Calculated properties

At the PET-MAD-S 1.6 (machine-learned potential) level, a substitutional Zr impurity at the Ta site (Zr$_{Ta}$) in Ti$_{3}$TaIn$_{2}$C$_{2}$ [#156] (on 1 of 4 sublattice sites) shows a substitution energy of -0.5 eV.

At the HSE level, a substitutional Mg impurity at the Ge site (Mg$_{Ge}$) in A15 Mo$_{3}$Ge (on 1 of 8 sublattice sites) shows a substitution energy of 1.5 eV.